Simulation summary

We ran DFT-HSE06 on rhombohedral MnRu₂Ga [#166] and found that its density of states within about 0.4 eV of the Fermi level is 0.492 states/eV per atom and its largest spin moment on one atom is 3.699 μB.

When tetragonal SrLa₂CSn [#123] is calculated with vdW-DF-C09, the density of states within about 0.4 eV of the Fermi level is 0.370 states/eV per atom.

When orthorhombic La₄Pt₂Cu₃Ag₃ [#42] is calculated with rev-vdW-DF2, the density of states within about 0.4 eV of the Fermi level is 0.653 states/eV per atom.

We ran optB88-vdW on orthorhombic Hf₂ZrTa₃Ti₆ [#65] (on the lattice of Hf2ZrTa3Mn6) and found that its density of states within about 0.4 eV of the Fermi level is 1.374 states/eV per atom.

When BaMgZn2Ge2 [C2/m] is calculated with DFT-PBEsol, the density of states within about 0.4 eV of the Fermi level is 0.261 states/eV per atom and the highest zone-centre vibration of the computed cell is 233.6 cm⁻¹.

When monoclinic TiNb₃B₄ [#8] is calculated with DFT-PBEsol, the density of states within about 0.4 eV of the Fermi level is 0.289 states/eV per atom, the shear modulus (Hill average) is 206.0 GPa, the Young's modulus (Hill average) is 490.1 GPa, the highest zone-centre vibration of the computed cell is 666.3 cm⁻¹, the energy of mixing from NbB and TiB in the Cmcm structure is -14.02 meV/atom and the Poisson's ratio (Hill average) is 0.190.

When orthorhombic ZrTi₃Pd₂ [#38] is calculated with DFT-r2SCAN, the density of states within about 0.4 eV of the Fermi level is 0.723 states/eV per atom, the highest zone-centre vibration of the computed cell is 289.9 cm⁻¹ and the energy of mixing from Zr2Pd and Ti2Pd in the I4/mmm structure is 29.15 meV/atom.

When tetragonal La₃YSc₄Sb₄ [#107] is calculated with rSCAN, the density of states within about 0.4 eV of the Fermi level is 0.987 states/eV per atom.

We ran DFT (LDA) on Si3C2Sn [Cm] and found that its density of states within about 0.4 eV of the Fermi level is 0.112 states/eV per atom.

When trigonal Sn₄S₃SeTe₄ [#156] is calculated with DFT (LDA), the density of states within about 0.4 eV of the Fermi level is 0.481 states/eV per atom.

When tetragonal Cu₂AuSbSe₄ [#121] is calculated with DFT (LDA), the density of states within about 0.4 eV of the Fermi level is 0.371 states/eV per atom.

We ran DFT-HSE06 on tetragonal Ti₄NiZn [#123] and found that its density of states within about 0.4 eV of the Fermi level is 0.532 states/eV per atom.

We ran DFT-HSE06 on monoclinic ZrScRh₁₀ [#12] (-2.25% uniaxial strain along [100], other dimensions held) and found that its density of states within about 0.4 eV of the Fermi level is 0.740 states/eV per atom, its energy relative to the unstrained cell is 8.472 meV/atom and its uniaxial stress, positive in tension is -8.509 GPa.

When HfMn4Zn [F-43m] is calculated with DFT-HSE06, the density of states within about 0.4 eV of the Fermi level is 0.727 states/eV per atom and the highest zone-centre vibration of the computed cell is 336.8 cm⁻¹.

We ran DFT-r2SCAN on MnInCd [Pmmm] (on the lattice of MnInAl) and found that its density of states within about 0.4 eV of the Fermi level is 0.490 states/eV per atom, its highest zone-centre vibration of the computed cell is 282.5 cm⁻¹ and its largest spin moment on one atom is 3.571 μB.

We ran DFT-r2SCAN on cubic W₂ZnO₄ [#227] (-2.25% biaxial strain in the (111) plane, other dimensions held) and found that its density of states within about 0.4 eV of the Fermi level is 0.355 states/eV per atom and its mean in-plane stress, positive in tension is -12.47 GPa.

We ran DFT-r2SCAN on tetragonal Y₂FeZnC [#123] and found that its density of states within about 0.4 eV of the Fermi level is 0.440 states/eV per atom.

We ran DFT-PBEsol on orthorhombic Cu₂CdSnSe₂Te₂ [#42] and found that its density of states within about 0.4 eV of the Fermi level is 0.158 states/eV per atom, its shear modulus (Hill average) is 20.01 GPa, its Young's modulus (Hill average) is 53.65 GPa, its Poisson's ratio (Hill average) is 0.341, its longitudinal speed of sound in a polycrystal is 3.712 km/s and its transverse speed of sound in a polycrystal is 1.825 km/s.

We ran optB88-vdW on tetragonal Hf₄TaW₃Si₄ [#121] (-2.25% biaxial strain in the (001) plane, other dimensions held) (remark: doubtful) and found that its density of states within about 0.4 eV of the Fermi level is 0.433 states/eV per atom.

When Sc4HfTiIr6 [C2/m] (+1% biaxial strain in the (100) plane) is calculated with DFT-PBEsol, the density of states within about 0.4 eV of the Fermi level is 0.476 states/eV per atom, the energy relative to the unstrained cell is 3.211 meV/atom and the mean in-plane stress, positive in tension is 3.159 GPa.

When orthorhombic Ba₆SrCa₂Zn₃ [#35] (-1.5% biaxial strain in the (001) plane) is calculated with mBEEF, the density of states within about 0.4 eV of the Fermi level is 1.125 states/eV per atom.

When monoclinic In₅GaAs₂Bi₄ [#5] (on the lattice of In5GaAs2Sb4) is calculated with GAM, the density of states within about 0.4 eV of the Fermi level is 0.117 states/eV per atom.

We ran SOGGA on orthorhombic TaPd₂ [#63] and found that its density of states within about 0.4 eV of the Fermi level is 0.589 states/eV per atom.

When orthorhombic Ba₂MgCdPt₄In₂ [#21] is calculated with HISS+SOC, the density of states within about 0.4 eV of the Fermi level is 0.395 states/eV per atom and the energy of mixing from BaMgPt2In and BaCdPt2In in the I-4m2 structure is -1.982 meV/atom.

When Pb4ZnCuO6 [C2/m] (on the lattice of Ba4ZnCuO6) is calculated with DFT-PBEsol, the density of states within about 0.4 eV of the Fermi level is 0.163 states/eV per atom, the spin polarisation near the Fermi level is 11.74 % and the largest spin moment on one atom is 0.453 μB.

When monoclinic NiSiP₂ [#5] is calculated with DFT-r2SCAN, the density of states within about 0.4 eV of the Fermi level is 0.393 states/eV per atom.

When hexagonal HfZrNbN₃ [#187] is calculated with rev-vdW-DF2, the density of states within about 0.4 eV of the Fermi level is 0.364 states/eV per atom.

When monoclinic La₃Bi₆SbAs₂ [#12] (+0.5% biaxial strain in the (010) plane) is calculated with HISS+SOC, the density of states within about 0.4 eV of the Fermi level is 0.504 states/eV per atom.

When CrNi5 [Cmmm] is calculated with N12, the density of states within about 0.4 eV of the Fermi level is 1.500 states/eV per atom, the spin polarisation near the Fermi level is 21.90 % and the largest spin moment on one atom is 1.336 μB.

We ran DFT-r2SCAN on Zr [Fm-3m] and found that its density of states within about 0.4 eV of the Fermi level is 1.407 states/eV per atom.

We ran DFT (LDA) on trigonal NbTi₅C₆ [#164] and found that its density of states within about 0.4 eV of the Fermi level is 0.228 states/eV per atom.

We ran DFT (LDA) on tetragonal Ta₄CoSi [#97] and found that its density of states within about 0.4 eV of the Fermi level is 0.852 states/eV per atom.